Calculated properties

## HfMoAs (P31m), Ga substituting for As (9-fold site), 1 in 9
PET-MAD-S 1.6 (machine-learned potential) results
substitution energy E_sub: 1.03 eV

## monoclinic Li2CaBr4(110) surface (C2/m), 8.1 Å thick film
DFT-HSE06 results
calculated VBM–CBM gap: 5.63 eV

## rhombohedral ZnInAsTe(11-20) surface (R3m), 6.4 Å thick film
DFT-PBEsol results
conduction band minimum below the vacuum level: 4.37 eV

## tetragonal Ca2AgGaSe4 (I-42m)
DFT-PBEsol results
max. Γ phonon freq. (computed cell): 227.8 1/cm